| Crystal | Case | Functional | Remark | Solute binding energy relative to a substitutional site in bulk Rh, negative if bound [eV] |
|---|---|---|---|---|
| Zn at the Σ5 (310)[001] symmetric tilt grain boundary in fcc Rh | substituting for Rh 1.8 Å from the boundary plane, one solute atom per 0.91 nm² | DFT (r2SCAN) | this method missed its lab check | -0.15 |